Calculated properties

Calculations on the (11-20) face of wurtzite MgTe (t_film = 9.1 Å) with DFT-PBEsol yield an ionization potential of 5.95 eV.
With r2SCAN+D3(BJ), we obtain for a sheet of NbSeSBr2 [C2/m] (2 layers) an ionization potential of 5.72 eV.
With DFT-r2SCAN, we obtain for Al2 Pt1 Th1 [Cmcm, orthorhombic] a density of 9.885 g/cm³, a mean distance to the nearest neighbour of 2.792 Å, a lattice constant b of 12.97 Å, a lattice constant c of 4.268 Å, a mean distance from Pt to its 12 nearest neighbours of 2.982 Å and a mean distance from Al to its 12 nearest neighbours of 3.057 Å.
With PBE+D3(BJ), we obtain for an ultrathin sheet of Ga1 Sb1 Te3 [R3m, rhombohedral] (3 monolayers) (remark: doubtful) a density of states within about 0.2 eV of the Fermi level of 0.328 states/eV per atom.
Calculations on Hf1 O6 Ru1 Sr2 [I4/m, tetragonal] with DFT-r2SCAN yield a density of states within about 0.4 eV of the Fermi level of 0.239 states/eV per atom, a spin polarisation near the Fermi level of -99.32 % and a largest spin moment on one atom of 1.122 μB.
Calculations on the (0001) surface of hcp Zn [P63/mmc] (9.9 Å film) with MS2 yield a surface energy of 0.48 J/m2. In experiments on it, the surface energy is 0.4 J/m² (single crystal, (0001) face, 298 K, approximate value, cleavage).
With DFT-PBE, we obtain for a slab model of the (110) surface of C1 Zr1 (~8 Å thick) a work function of 3.48 eV.
Calculations on the (101) face of As2 Ba1 Cr2 [I4/mmm, tetragonal] (t_film = 11.5 Å) with DFT-PBEsol (remark: not the ground state) yield a mean distance to the nearest neighbour of 2.575 Å and a shortest distance between two atoms of 2.380 Å.
Calculations on bcc Sb with DFT-PBE yield a density of 7.444 g/cm³, a mean distance to the nearest neighbour of 3.280 Å and a mean distance from Sb to its 10 nearest neighbours of 3.381 Å. Experimentally, Sb (α, R-3m) has a density of 6.68 g/cm³.
With DFT-PBE, we obtain for MgHgCd2Te4 [I-4] (remark: doubtful: it includes the strain energy of another functional's geometry) an energy of mixing from MgCdTe2 and HgCdTe2 in the I-42d structure of 3.256 meV/atom.
Calculations on Al2 Ga2 Ge1 O10 Si1 [P1, triclinic] with MACE-MPA-0 (machine-learned potential) yield an energy of mixing from GaAlGeO5 and GaAlSiO5 in the Pc structure of 1.083 meV/atom.
Calculations on Au1 Bi1 K2 [Cmcm, orthorhombic] with DFT (LDA) yield a formation energy of -0.42 eV/atom.
With DFT-PBEsol, we obtain for the (100) face of Ge2 Si2 Ti1 Zr1 [C2, monoclinic] (t_film = 10.9 Å) a surface energy of 1.69 J/m2.
Calculations on a neutral S vacancy (site 2 of 2) in NiPS3 [C2/m] (30-atom cell) with rVV10 yield a net spin moment of the cell of 0.000 μB and a largest spin moment on one atom of 1.165 μB.
With DFT-PBEsol, we obtain for the (11-20) surface of CuPt-ordered InGaSb2 [R3m] (6.7 Å film) a work function of 4.61 eV.
With DFT-PBE, we obtain for neutral tin on the mercury site (Sn_Hg) in Cd1 Hg1 S4 Sn1 [I-4, tetragonal] (35-atom cell, μi = μi(pure element)) a formation energy of 0.24 eV.
Calculations on the (11-20) face of Cd1 Pb1 Te2 [R-3m, rhombohedral] (t_film = 8.8 Å) with DFT-PBEsol yield an electron affinity of 4.25 eV.
With DFT-PBE, we obtain for Br substituting for S in stannite Cu2MnSnS4 [I-42m] (6.25% Br) a lattice constant a of 5.558 Å, a lattice constant c of 10.96 Å, a mean distance from the doped site to its 4 nearest neighbours of 2.784 Å and a change in volume per atom of 2.352 %.
Calculations on the (100) face of tetragonal HfO2 (t_film = 3.5 Å) with DFT (LDA) yield a calculated smallest direct gap of 3.877 eV. In the lab, bulk HfO2 (phase not stated) shows a smallest direct gap of 5.9 eV.
With DFT-PBE, we obtain for Al1 Ni1 [C2/m, monoclinic] a density of states within about 0.4 eV of the Fermi level of 0.441 states/eV per atom, a Drude plasma energy (mean over directions) of 5.608 eV, a resistivity times mean free path, ρλ (mean over directions) of 9.456 10⁻¹⁶ Ω m² and an energy of mixing from Al and Ni in the Fm-3m structure of -477.0 meV/atom.
With DFT-PBE, we obtain for a neutral missing tantalum atom (v_Ta) in sulvanite-type Cu3TaSe4 [P-43m, cubic] (32-atom simulation cell) a net spin moment of the cell of 0.997 μB and a largest spin moment on one atom of 0.114 μB.
Calculations on Ag2 Ge1 Pb1 S4 [Aem2, orthorhombic] with RPBE yield a density of states within about 0.4 eV of the Fermi level of 0.122 states/eV per atom.
Calculations on antimony at the nickel position (Sb_Ni) in Ni1 O1 [R-3m, rhombohedral] (1 of 14 replaced) with LDA+U (remark: doubtful: the moment doesn't fit the electron count, so bands are partly filled on this k-mesh) yield a net spin moment of the cell of 1.214 μB and a largest spin moment on one atom of 1.685 μB.
With LAK, we obtain for zinc-blende AlP a volume of 20.8 Å³/atom.
With LDA (VWN), we obtain for the (001) face of cubic ScN (t_film = 18.0 Å) (remark: doubtful: it includes the strain energy of another functional's geometry) a surface energy of 1.53 J/m2.
Calculations on Mo1 O4 Si1 [Cmmm, orthorhombic] with PET-OMAD-S (machine-learned potential) yield a shear modulus (Hill average) of 158.8 GPa and a Young's modulus (Hill average) of 399.8 GPa.
Calculations on fluorine at the oxygen position (F_O) (next to 2 Re) in Mo1 O6 Re1 [P4mm, tetragonal] (F doping level: 16.7%) with MS2 yield a density of states within about 0.4 eV of the Fermi level of 0.293 states/eV per atom.
Calculations on N substituting for O (site 1 of 4) in CdZnSnO4 [Pmc21] (12.5% N) with r2SCANh (remark: doubtful: the moment doesn't fit the electron count, so bands are partly filled on this k-mesh) yield a calculated gap between filled and empty levels of 0.000 eV, a net spin moment of the cell of 1.167 μB and a largest spin moment on one atom of 0.780 μB.
Calculations on the (010) face of Hf1 O4 Zr1 [Pc, monoclinic] (t_film = 15.1 Å) with DFT (LDA) (remark: doubtful: it includes the strain energy of another functional's geometry) yield a surface energy of 2.20 J/m2.
With WC, we obtain for Al1 Cd1 Ga1 S4 [C2, monoclinic] (remark: doubtful) a hole mass (harmonic mean over directions) of 2.048 m_e.
With DFT-r2SCAN, we obtain for phosphorus at the selenium position (P_Se) in a sheet of Nb1 S1 Se1 (P doping level: 8.33%) (remark: doubtful: the cells may differ in a second way, such as a distortion that only some of them made, so their differences needn't come from the stated change) a height between the outermost atoms of 3.397 Å and a change in area per atom of 0.207 %.
Calculations on CsReN2F2 [C2/c] with PET-MAD-S 1.6 (machine-learned potential) yield a lowest optical phonon at the zone centre (negative if imaginary) of -89.70 cm⁻¹.